## Ta2Nb4C3 (space group Cm)
DFT-PBE results
remark: doubtful: it includes the strain energy of another functional's geometry
energy relative to the C2/m order with 50% unlike pairs: -0.416 meV/atom

## Sc2InN3 (space group C2/m), C2/m configuration, 44% heteroatomic pairs
DFT-r2SCAN results
energy relative to the C2/m order with 50% unlike pairs: -4.792 meV/atom

## ordered In0.625Al0.375N (space group C2/m), C2/m configuration, 58% heteroatomic pairs
DFT-PBEsol results
energy relative to the C2/m order with 50% unlike pairs: 26.10 meV/atom

## YSc2N3 (space group P-3m1)
DFT-r2SCAN results
remark: doubtful: it includes the strain energy of another functional's geometry
energy relative to the C2/m order with 50% unlike pairs: -11.10 meV/atom

## WMo2N3 (space group C2/m), C2/m order with 33% unlike pairs
LAK results
remark: doubtful: it includes the strain energy of another functional's geometry
energy relative to the C2/m order with 50% unlike pairs: -0.410 meV/atom